{"compound": "MoZnO3", "space_group": "R-3c, no. 167", "method": "r²SCAN+U", "shear modulus [GPa]": 74, "Young's modulus [GPa]": 199}
{"compound": "NbFe2", "space_group": "Fd-3m", "method": "r2SCAN", "shear modulus [GPa]": 90, "Young's modulus [GPa]": 231}
{"compound": "Fe12Mo12C5", "space_group": "F-43m, no. 216", "method": "r2SCAN", "shear modulus [GPa]": 106, "Young's modulus [GPa]": 274}
{"compound": "NaGeRuO5", "space_group": "C2/c, no. 15", "method": "r2SCAN", "shear modulus [GPa]": 51, "Young's modulus [GPa]": 132}
{"compound": "Ir5Os2Ru3Re2", "space_group": "Amm2, no. 38", "method": "r2SCAN", "shear modulus [GPa]": 225, "Young's modulus [GPa]": 564}
{"compound": "zinc pyroarsenate", "space_group": "C2/m, no. 12", "method": "r2SCAN", "shear modulus [GPa]": 23, "Young's modulus [GPa]": 66}
{"compound": "OsTi2O6", "space_group": "Pmn2_1, no. 31", "method": "r²SCAN+U", "shear modulus [GPa]": 108, "Young's modulus [GPa]": 283}
{"compound": "titanium diselenide", "space_group": "R3m, no. 160", "method": "r²SCAN+rVV10", "shear modulus [GPa]": 24, "Young's modulus [GPa]": 59}
{"compound": "MnIrB", "space_group": "Pnma", "method": "r2SCAN", "shear modulus [GPa]": 102, "Young's modulus [GPa]": 265}
{"compound": "Al9Fe2Ba", "space_group": "P6/mmm, no. 191", "method": "r2SCAN", "shear modulus [GPa]": 49, "Young's modulus [GPa]": 123}
{"compound": "BaRb2I4", "space_group": "I-42d, no. 122", "method": "r2SCAN", "shear modulus [GPa]": 7, "Young's modulus [GPa]": 17}
{"compound": "Al2GaMnAs4", "space_group": "I-42m, no. 121", "method": "r2SCAN", "shear modulus [GPa]": 21, "Young's modulus [GPa]": 58}
{"compound": "cryolite-type sodium hexafluoronickelate(III)", "method": "r2SCAN", "shear modulus [GPa]": 24, "Young's modulus [GPa]": 63}
{"compound": "Fe2Y2O5F2", "space_group": "I4_1/amd, no. 141", "method": "r2SCAN", "shear modulus [GPa]": 80, "Young's modulus [GPa]": 208}
{"compound": "CaCl2F8", "space_group": "P4/mcc", "method": "r²SCAN+rVV10", "shear modulus [GPa]": 18, "Young's modulus [GPa]": 42}
{"compound": "Ti13Sc10N27", "space_group": "C2/m, no. 12", "method": "r2SCAN", "shear modulus [GPa]": 129, "Young's modulus [GPa]": 318}
{"compound": "RuOs2O6", "space_group": "Pnnm", "method": "r2SCAN", "shear modulus [GPa]": 109, "Young's modulus [GPa]": 289}
{"compound": "OsBiO4", "space_group": "C2/c, no. 15", "method": "r2SCAN", "shear modulus [GPa]": 67, "Young's modulus [GPa]": 165}
{"compound": "Co9H7", "space_group": "P-31m", "method": "r2SCAN", "shear modulus [GPa]": 92, "Young's modulus [GPa]": 235}
{"compound": "HfFe9Ge4Si2Bi", "space_group": "R3m, no. 160", "method": "r2SCAN", "shear modulus [GPa]": 70, "Young's modulus [GPa]": 179}
{"compound": "V2Ba3O7", "space_group": "I4/mmm, no. 139", "method": "r²SCAN+U", "shear modulus [GPa]": 61, "Young's modulus [GPa]": 155}
{"compound": "IrMg3O6", "space_group": "Ia-3, no. 206", "method": "r2SCAN", "shear modulus [GPa]": 78, "Young's modulus [GPa]": 200}
{"compound": "CeTaC2", "space_group": "R-3m", "method": "r2SCAN", "shear modulus [GPa]": 147, "Young's modulus [GPa]": 360}
{"compound": "FeSrP2O7", "space_group": "P2_1/c, no. 14", "method": "r²SCAN+U", "shear modulus [GPa]": 39, "Young's modulus [GPa]": 98}